crystal  system  theory  remark  result
α-cristobalite SiO2(101) (Si-H coverage 4.9 nm⁻²)  reaction Si-H* + Mo(PhEt)2 → Si-Mo(PhEt)(PhEt·H)* (Mo(PhEt)2 = bis(ethylbenzene)molybdenum), cell footprint 1.63 nm²  r2SCAN+rVV10  this method missed its lab check on barriers; a lower path may exist; the saddle may be that of another motion  barrier height measured from the adsorbed state 1.78 eV; TS energy relative to separated reactants 1.20 eV
pristine TiN(100)  reaction NiCp2 → C10H9Ni* + H* (by C-H scission, with the H going to the surface's N; NiCp2 = bis(cyclopentadienyl)nickel), cell footprint 1.16 nm²  optB88-vdW//r2SCAN+rVV10  r2SCAN+rVV10 missed its lab check on barriers; a higher saddle may lie on the way; a lower path may exist; the adsorbed molecule has a nearly broken bond  barrier height measured from the adsorbed state 1.57 eV
a-HfO2 with an OH site density of 6.7 sites/nm²  reaction O-H* + Hf(NEtMe)4 → O-Hf(NEtMe)3* + HNEtMe (Hf(NEtMe)4 = tetrakis(ethylmethylamido)hafnium) at a full inhibitor layer of ethanol (bound by EtOH + OH* → C2H5O* + H2O; 5.9 per nm²), less one molecule per cell,, cell footprint 1.19 nm²  rev-vdW-DF2//r2SCAN+rVV10  not checked against measurements; crowded by its periodic images; one patch of a glass that a learned potential made  barrier height measured from the adsorbed state 2.52 eV
β-Si3N4(0001) functionalized with Si-H (6.0 nm⁻²) and NH (6.0 nm⁻²)  reaction N-H* + Ru(EtCp)2 → N-Ru(EtCp)* + EtCpH (Ru(EtCp)2 = bis(ethylcyclopentadienyl)ruthenium), cell footprint 1.50 nm²  optB88-vdW//r2SCAN+rVV10  r2SCAN+rVV10 missed its lab check on barriers  barrier height measured from the adsorbed state 2.89 eV; TS energy relative to separated reactants 1.96 eV
Si0.5Ge0.5(100)-(2×1) slab with one Cl adsorbed on each atom of the surface dimers  reaction SiH3Cl → SiH3* + Cl* (opening one of the surface's Si-Ge bonds), cell footprint 1.22 nm²  optB88-vdW//r2SCAN+rVV10  r2SCAN+rVV10 missed its lab check on barriers; a lower path may exist; one random arrangement of the alloy  barrier height measured from the adsorbed state 2.23 eV; TS energy relative to separated reactants 1.96 eV
Ru (0001), bare  reaction [C5H14NSi]* + Ta(NtBu)(NMe2)3 → NMe2* + [C5H14NSi]Ta(NtBu)(NMe2)2* (Ta(NtBu)(NMe2)3 = (tert-butylimido)tris(dimethylamido)tantalum) at a full inhibitor layer of (dimethylamino)trimethylsilane (bound by SiMe3(NMe2) → SiC5H14N* + ½ H2; 1.9 per nm²), cell footprint 1.57 nm²  rev-vdW-DF2//r2SCAN+rVV10  not checked against measurements; from a constrained structure, not a true saddle  barrier height measured from the adsorbed state 3.32 eV
H-passivated Si(110) with a single H bonded to every outermost Si atom  reaction Si-H* + Si3H8 → Si-SiH3* + SiH3(SiH3), cell footprint 1.25 nm²  optB88-vdW//r2SCAN+rVV10  r2SCAN+rVV10 missed its lab check on barriers  barrier height measured from the adsorbed state 2.48 eV; TS energy relative to separated reactants 1.99 eV
W (110), bare  reaction MoCl5 → MoCl5* (between the inhibitors) at a full inhibitor layer of butanethiol (bound by BuSH → C4H9S* + ½ H2; 6.1 per nm²), less one molecule per cell,, cell footprint 1.48 nm²  rev-vdW-DF2//r2SCAN+rVV10  not checked against measurements; the adsorbed precursor is ionized, so this holds only at about one per cell; the inhibitors move aside, over an unknown barrier; the reference layer relaxed to a lower form; the top may be a constrained point on the way into the layer  barrier height measured from the adsorbed state 0.76 eV
clean germanium (100) surface with p(2×2) ordering of buckled dimers  reaction PH2(tBu) → PH(tBu)* + H* (PH2(tBu) = (tert-butyl)phosphine), cell footprint 1.28 nm²  r2SCAN+rVV10  this method missed its lab check on barriers; a lower path may exist  barrier height measured from the adsorbed state 0.88 eV; TS energy relative to separated reactants -0.66 eV
a-Al2O3 with an OH site density of 7.2 sites/nm²  reaction acetone → acetone* (bound by its C and its O, with one of the surface's OH pulled off it and onto the C in the product's settled form), cell footprint 1.11 nm²  rev-vdW-DF2//r2SCAN+rVV10  r2SCAN+rVV10 missed its lab check on barriers; a lower path may exist; includes a surface proton's move; one patch of a glass that a learned potential made; the slab has a lower form  barrier height measured from the adsorbed state 1.11 eV
clean c-TaN(100), distorted  reaction MoO2(acac)2 → C10H13MoO6* + H* (by C-H scission, with the H going to the surface's N; MoO2(acac)2 = bis(acetylacetonato)dioxomolybdenum), cell footprint 1.54 nm²  rev-vdW-DF2//r2SCAN+rVV10  r2SCAN+rVV10 missed its lab check on barriers; a structure isn't fully relaxed; crowded by its periodic images; its electronic state is in doubt; other bonds change too; the adsorbed molecule has a nearly broken bond; the ideal slab's distortion is peculiar to this cell  barrier height measured from the adsorbed state 1.05 eV
amorphous MoO3 with 4.1 OH per nm² (a model of molybdenum's native oxide), carrying the product of Ru(cymene)(chd) → Ru(cymene)* + chd  reaction Ru(cymene)* + H2 → Ru(H2)* + cymene, 1.46 nm² cell  r2SCAN+rVV10  not checked against measurements; a lower path may exist; from a constrained structure, not a true saddle; includes a rearrangement of the surface; one patch of a glass that a learned potential made; the precursor's own reaction is doubtful  barrier height measured from the adsorbed state 1.10 eV
amorphous WO3 with 4.1 OH per nm² (a model of tungsten's native oxide), carrying the product of O-H* + RuCpEt(CO)2 → O-Ru(C5H5)(CO)2* + C2H6  reaction Ru(C5H5)(CO)2* + H2 → RuH(C5H5)(CO)2* + H* (with that H on an atom that held the fragment, and then RuC7H6O2 leaves to the gas), cell footprint 1.46 nm²  ωB97M-V//r2SCAN+rVV10  not checked against measurements; one patch of a glass that a learned potential made; the precursor's own reaction is doubtful  barrier height measured from the adsorbed state 1.11 eV; TS energy relative to separated reactants 1.00 eV; ΔE, separated reactants → adsorbed products, annealed surface -0.21 eV; ΔE_rxn (separated reactants → separated products, surface annealed) 0.73 eV; product desorption energy 0.95 eV
Rh (111), bare  reaction Ru(EtCp)2 → C14H17Ru* + H* (by C-H scission; Ru(EtCp)2 = bis(ethylcyclopentadienyl)ruthenium), cell footprint 0.99 nm²  rev-vdW-DF2//r2SCAN+rVV10  r2SCAN+rVV10 missed its lab check on barriers; a higher saddle may lie on the way; crowded by its periodic images; its electronic state is in doubt; r2SCAN+rVV10's magnetism here may be an artefact; the adsorbed molecule has a nearly broken bond  barrier height measured from the adsorbed state 0.79 eV
Co native oxide surface model: wurtzite CoO(0001), 5.7 OH/nm², all bridging  reaction C6H11O* + H* → C6H12O at a full inhibitor layer of 3-hexyne (bound by hexyne + H* → C6H11*; 2.8 per nm²), cell footprint 1.40 nm²  rev-vdW-DF2//r2SCAN+rVV10  r2SCAN+rVV10 missed its lab check on layers' densities and losses; the saddle may be that of another motion; this method nearly closes the oxide's gap  energy barrier 1.48 eV
Ru(0001) surface covered by disordered RuO2 with 3.8 OH/nm² (Ru native-oxide model)  reaction O-H* + Ti(NMe2)4 → O-Ti(NMe2)3* + HNMe2 (Ti(NMe2)4 = tetrakis(dimethylamido)titanium), cell footprint 1.57 nm²  optB88-vdW//r2SCAN+rVV10  r2SCAN+rVV10 missed its lab check on barriers; a structure isn't fully relaxed; includes a change of the surface's moments; includes a rearrangement of the surface; its electronic state is in doubt; one patch of a glass that a learned potential made  barrier height measured from the adsorbed state 0.49 eV